{"compound": "KNaO", "space_group": "P4/nmm, no. 129", "method": "G0W0+BSE", "refractive index at 589 nm with excitons": 1.802}
{"compound": "HfTi3Si2C6", "space_group": "P3m1, no. 156", "method": "HSE06", "calculated smallest direct gap [eV]": 1.507}